Simulation summary

Q: What does r2SCAN give for monoclinic Nb$_{4}$CN$_{3}$ in #12 (P-3m1 order)?
A: The D(E) averaged from about 0.4 eV below to about 0.4 eV above E$_{F}$ is 0.289 states/eV per atom.

Q: What does PBEsol+D3(BJ) give for hexagonal ordered Ba$_{0.5}$Sr$_{0.5}$Au$_{5}$ in #191 (+1.6% uniaxial strain along [0001], other dimensions held)?
A: The D(E) averaged from about 0.4 eV below to about 0.4 eV above E$_{F}$ is 0.358 states/eV per atom.

Task: estimate the PW91 result for beta-tantalum metal in #136.
Answer: D(E) averaged from about 0.4 eV below to about 0.4 eV above E$_{F}$ 0.902 states/eV per atom

Q: What does PBEsol give for Pt4Au3Ag2Sn3 in P-3m1 (at 6 GPa)?
A: The D(E) averaged from about 0.4 eV below to about 0.4 eV above E$_{F}$ is 0.390 states/eV per atom.

Q: What does PBE+D3(BJ) give for monoclinic ordered W$_{0.25}$Mo$_{0.75}$Te$_{2}$ in #6 (-1% uniaxial strain along [010])?
A: The D(E) averaged from about 0.4 eV below to about 0.4 eV above E$_{F}$ is 0.360 states/eV per atom, the energy difference ΔE with respect to the unstrained lattice is 0.817 meV atom⁻¹ and the σ (uniaxial, tension positive) is -0.985 GPa.

Q: What does PBEsol give for monoclinic NbTa$_{2}$C$_{3}$ in #12 (C2/m order)?
A: The D(E) averaged from about 0.4 eV below to about 0.4 eV above E$_{F}$ is 0.333 states/eV per atom.

Q: What does PBEsol give for orthorhombic Ni$_{2}$Si (dinickel silicide) in #62 (-3% biaxial strain in the (001) plane)?
A: The D(E) averaged from about 0.4 eV below to about 0.4 eV above E$_{F}$ is 0.423 states/eV per atom, the energy difference ΔE with respect to the unstrained lattice is 20.74 meV atom⁻¹ and the average in-plane normal stress (+ tensile, − compressive) is -10.22 GPa.

Task: estimate the SCAN result for hexagonal Ga$_{6}$Ir$_{6}$Mg in #191.
Answer: D(E) averaged from about 0.4 eV below to about 0.4 eV above E$_{F}$ 0.621 states/eV per atom

Task: estimate the PBEsol result for trigonal TaC (tantalum monocarbide) in #156 (at 4 GPa).
Answer: D(E) averaged from about 0.4 eV below to about 0.4 eV above E$_{F}$ 0.400 states/eV per atom

Q: What does PBE+D3(BJ) give for monoclinic W$_{2}$Nb$_{2}$SSe$_{7}$ in #6 (-1% biaxial strain in the (001) plane)?
A: The D(E) averaged from about 0.4 eV below to about 0.4 eV above E$_{F}$ is 0.450 states/eV per atom, the energy difference ΔE with respect to the unstrained lattice is 2.928 meV atom⁻¹ and the average in-plane normal stress (+ tensile, − compressive) is -2.241 GPa.

Task: estimate the PBE+SOC result for orthorhombic WCoP in #62.
Answer: D(E) averaged from about 0.4 eV below to about 0.4 eV above E$_{F}$ 0.638 states/eV per atom

Q: What does PBEsol give for Fe2CoMn in P4/mmm (remark: doubtful)?
A: The D(E) averaged from about 0.4 eV below to about 0.4 eV above E$_{F}$ is 1.357 states/eV per atom, the spin polarization near the Fermi level is -8.67 % and the maximum site-projected spin moment is 2.211 μB.